Simulation summary

We ran transition-state theory on rev-vdW-DF2//r2SCAN+rVV10 (no better than guessing on published processes) on the initial uptake of (cyclopentadienyl)tris(dimethylamido)hafnium after the inhibitor trimethoxy(phenyl)silane (100 Pa; a full layer wherever it stays) on clean W(110) vs. amorphous SiO2 with 4.1 OH/nm² (precursor partial pressure 10 Pa) (remark: this method missed its lab check on sticking probabilities; first steps on ideal surfaces, not a film's selectivity; one patch of a glass that a learned potential made; the slab has a lower form; this approach missed its lab check on selectivity; uptake on W(110) is rough) and found that its log10 of the uptake selectivity for W(110) over SiO2 (ratio of rates) at 150 °C is -8.5, its log10 of the uptake selectivity for W(110) over SiO2 (ratio of rates) at 250 °C is -9.0 and its log10 of the uptake selectivity for W(110) over SiO2 (ratio of rates) at 350 °C is -9.3.